{"formula": "gaseous ZnH(iBu)", "xc": "PBE0-D3(BJ)", "central-atom-to-ligand Zn-H distance [Å]": 1.530, "central-atom-to-ligand Zn-C distance [Å]": 1.944, "IAO atomic charge at the Zn center [e]": 1.08, "q(Zn) of the central atom from Bader analysis [e]": 0.76}